Calculated properties

formula; symmetry; case; method; remark; effective formation energy at 300 °C in the stoichiometric crystal [eV]; effective defect formation energy E_f,eff from the local Arrhenius slope of concentration at 300 °C, off-stoichiometric with 0.2 at.% excess Al [eV]; effective defect formation energy E_f,eff from the local Arrhenius slope of concentration at 300 °C, off-stoichiometric with 0.2 at.% excess La [eV]
Al₂La; Fd-3m, #227; Al vacancy (V_Al); RPBE + dilute-defect thermodynamics; the same calculation in r2SCAN missed its lab check on diffusion in compounds; 1.28; 1.80; 0.70